Calculated properties

DFT (LDA) gives a (11$\bar{2}$0)-oriented VMo$_{2}$CrN$_{4}$ surface in P3m1 (6.9 Å thick film) (remark: doubtful: it includes the strain energy of another functional's geometry) an E$_{surf}$ of 3.1 J m-2.
PET-OMAD-S (machine-learned potential) predicts that YRu2BP in Cmcm has a Debye temperature Θ$_{D}$ from the average sound velocity of 409.6 K.
r2SCAN+SOC gives Sc$_{2}$Cu$_{2}$Sn in P4/mbm a cell volume per atom of 18 Å³ per atom.
DFT-HSE06 predicts that a neutral magnesium-site vacancy (site 1 of 2) in Mg$_{5}$Pd$_{4}$In$_{4}$ in P$\bar{1}$ (26-atom host supercell, chemical potentials taken from the elemental phases) (remark: doubtful: it includes the strain energy of another functional's geometry) has a formation enthalpy of 1.6 eV.
DFT-r2SCAN gives a (100)-oriented Rb$_{3}$AuI$_{2}$ surface in I4/mmm (5.1 Å thick film) an E$_{surf}$ of 0.2 J m-2.
rMS-RPBEl predicts that Zr substituting for Y in LaYRu2Si2 in P4mm (1 in 4) has a D(E) averaged from about 0.4 eV below to about 0.4 eV above E$_{F}$ of 0.616 states/eV per atom.
rMS-RPBEl gives a neutral palladium-site vacancy (next to 7 Ga, 1 Hf and 6 Pd) in HfPd$_{3}$Ga$_{2}$ in P$\bar{3}$m1 (36-atom host supercell, chemical potentials taken from the elemental phases) (remark: doubtful: it includes the strain energy of another functional's geometry) a formation enthalpy of 1.4 eV.
DFT-HSE06 gives a neutral oxygen interstitial defect in Mg$_{2}$CdZnSe$_{4}$ in P3m1 (32-atom host supercell, chemical potentials taken from the elemental phases) (remark: doubtful: it includes the strain energy of another functional's geometry) a formation enthalpy of -0.5 eV.
HISS gives a slab cut parallel to the (010) plane of Mg$_{2}$Zn$_{3}$Al$_{2}$ (~10 Å thick, indexed on the ordered crystal's axes, outermost Mg replaced by Hg) a D(E) averaged from about 0.2 eV below to about 0.2 eV above E$_{F}$ of 0.328 states/eV per atom.
DFT-r2SCAN gives a neutral Bi vacancy in a sheet of Bi2Sb2S3Te3 (20-atom cell) (remark: doubtful: the moment doesn't fit the electron count, so bands are partly filled on this k-mesh) a net magnetic moment of the simulation cell (spin only) of 0.555 μ_B and a largest local magnetic moment (spin contribution) of 0.059 μ_B.
DFT-HSE06 predicts that substitutional germanium on the arsenic site (site 4 of 7) in In$_{6}$Al$_{2}$As$_{7}$Sb in P3m1 (doped with 3.57% germanium) (remark: doubtful) has a net magnetic moment of the simulation cell (spin only) of 0.000 μ_B and a largest local magnetic moment (spin contribution) of 0.055 μ_B.
DFT-PBEsol gives rubidium calcium trifluoride in P4/mbm a theoretical energy gap of 6.6 eV. As measured, RbCaF3 (perovskite, Pm-3m) has a band gap of 10.8 eV (impurity luminescence excitation spectrum).
optPBE-vdW predicts that a nanosheet of AgGaP$_{2}$Se$_{6}$ in P$\bar{3}$1c (1 monolayer) has a cleavage energy of 0.3 J m-2.
rev-vdW-DF2 predicts that substitutional manganese on the ruthenium site in Mg$_{2}$RuH$_{4}$ in Cmcm (1 out of 8) has a net magnetic moment of the simulation cell (spin only) of 1 μ_B and a largest local magnetic moment (spin contribution) of 0.961 μ_B.
PET-OMat-S (machine-learned potential) predicts that a (10$\bar{1}$1)-oriented Pd$_{2}$Te$_{3}$ surface in R$\bar{3}$m (14.3 Å thick film) has an E$_{surf}$ of 0.4 J m-2.
DFT-HSE06 gives the (001) surface of BiGaSe3 in P21/m (20.0 Å film) an E$_{surf}$ of 0.3 J m-2.
DFT-HSE06 predicts that substitutional indium on the tin site (site 1 of 3) in Bi$_{2}$Sn$_{3}$As$_{6}$ in Cm (1 out of 9) has a D(E) averaged from about 0.4 eV below to about 0.4 eV above E$_{F}$ of 0.189 states/eV per atom.
r2SCAN+rVV10 predicts that substitutional silicon on the germanium site in Mn$_{2}$PtGe in P4/mmm (1 out of 8) has a D(E) averaged from about 0.4 eV below to about 0.4 eV above E$_{F}$ of 0.529 states/eV per atom, a spin polarization ratio near the Fermi energy of -0.20 %, a net magnetic moment of the simulation cell (spin only) of 62.94 μ_B and a largest local magnetic moment (spin contribution) of 3.987 μ_B.
DFT-r2SCAN gives ScPt$_{2}$Si in Cmcm a cell volume per atom of 16 Å³ per atom.
DFT-r2SCAN gives Sr2CuPd in Cm a D(E) averaged from about 0.4 eV below to about 0.4 eV above E$_{F}$ of 0.546 states/eV per atom.
DFT-HSE06 gives a (100)-oriented LaRhAsO surface in P4/nmm (8.2 Å thick film) (remark: doubtful) a theoretical energy gap of 0.4 eV.
DFT-r2SCAN predicts that a (100)-oriented dirubidium chromium tetrachloride surface in I4/mmm (7.4 Å thick film) has an E$_{surf}$ of 0.2 J m-2.
DFT-HSE06 predicts that a (110)-oriented La$_{3}$Au$_{2}$Si$_{4}$ surface in C2/m (7.9 Å thick film) (remark: doubtful: it includes the strain energy of another functional's geometry) has an E$_{surf}$ of 1.1 J m-2.
DFT-HSE06 gives a neutral oxygen-site vacancy in ZrSn$_{2}$O$_{6}$ in P$\bar{3}$1m (27-atom host supercell, chemical potentials taken from the elemental phases) (remark: doubtful: it includes the strain energy of another functional's geometry) a formation enthalpy of 4.2 eV.
DD-RSH-CAM gives GaAl$_{5}$P$_{6}$ in P$\bar{4}$m2 a theoretical width of the largest electronic gap close to E$_{F}$ of 2.391 eV and a theoretical energy of the lowest unoccupied state relative to the highest occupied state of 2.391 eV.
B1WC gives P substituting for Se (5-fold site) in RbKFe2Se4 in C2 (1 in 16) (remark: doubtful) a theoretical width of the largest electronic gap close to E$_{F}$ of 0.865 eV and a theoretical energy of the lowest unoccupied state relative to the highest occupied state of 0.865 eV.
r2SCAN+rVV10 gives Y$_{2}$Fe$_{2}$In in P2/m a cell volume per atom of 20 Å³ per atom.
r2SCAN+rVV10 gives the (110) surface of LaPSe in Pnma (10.3 Å film) an electron affinity of 3.2 eV.
DFT-HSE06 gives a (001)-oriented alpha-elemental tantalum surface (14.8 Å thick film) a D(E) averaged from about 0.2 eV below to about 0.2 eV above E$_{F}$ of 0.795 states/eV per atom.
DFT-r2SCAN gives a (10$\bar{1}$0)-oriented platinum monoboride surface in P$\bar{3}$m1 (8.0 Å thick film) (remark: doubtful) a work function φ of 5.4 eV.
SCAN gives Ca$_{3}$SbBr$_{3}$ in Pm$\bar{3}$m a cell volume per atom of 32 Å³ per atom.
PET-OMat-S (machine-learned potential) gives a neutral gallium-site vacancy (site 1 of 3) in ordered In$_{0.625}$Ga$_{0.375}$As in Pm (32-atom host supercell, chemical potentials taken from the elemental phases) a formation enthalpy of 2.9 eV.